Computed values

Au (gold) in Fm3̄m, free-standing (111) slab, 1.19 nm thick,, 5 atomic layers, with 6.8 F atoms/nm² adsorbed in an ordered layer on the top face, 300 K, current along [1-21] | r²SCAN (remark: not checked against measurements) | ballistic conductance per width G/W at -0.2 eV relative to the Fermi level: 10.7 G₀/nm | ballistic conductance per width G/W at -0.1 eV relative to the Fermi level: 11.0 G₀/nm | ballistic conductance per width G/W at +0.1 eV relative to the Fermi level: 11.6 G₀/nm | ballistic conductance per width G/W at +0.2 eV relative to the Fermi level: 11.4 G₀/nm